Simulation summary

Formula  Theory  Remark  Result
SrY<sub>2</sub>O<sub>4</sub>(101) with a Cu(110) overlayer, fit 3  r²SCAN+rVV10  this method failed a lab check: work of separation  work of separation 0.984 J/m²
KMgF<sub>3</sub>(100) with a BaMoO<sub>3</sub>(100) overlayer, fit 2  r²SCAN+rVV10  this method failed a lab check: work of separation  work of separation 0.765 J/m²
Zr(10-10) with a NbAs<sub>2</sub>(20-1) overlayer  r²SCAN+rVV10  -  work of separation 3.67 J/m²; shortest distance across 2.57 Å; contact potential 1.26 eV
AuSn<sub>4</sub>(010) with a Ta(100) overlayer  r²SCAN+rVV10  -  work of separation 2.91 J/m²; shortest distance across 2.72 Å; contact potential -0.339 eV
Cu<sub>3</sub>Au(111) with a FePt(101) overlayer  r²SCAN+rVV10  -  work of separation 3.51 J/m²; shortest distance across 2.64 Å; contact potential -0.213 eV
Cu(110) with a Mo<sub>3</sub>Si(100) overlayer, fit 4  r²SCAN+rVV10  -  work of separation 4.02 J/m²; shortest distance across 2.33 Å; contact potential -0.443 eV
CuAu(101)/PbF<sub>2</sub>(111) (fluorite type) interface  r²SCAN+rVV10  this method failed a lab check: a work of adhesion's change between two substrates  work of separation 0.630 J/m²; work of adhesion (at most twice the metal's surface energy) 0.634 J/m²; contact angle 123 degrees
Ho<sub>2</sub>O<sub>3</sub>(110) with an YAlO<sub>3</sub>(100) overlayer, fit 2  r²SCAN+rVV10  -  work of separation 1.90 J/m²; shortest distance across 2.18 Å; interface dipole 1.24 eV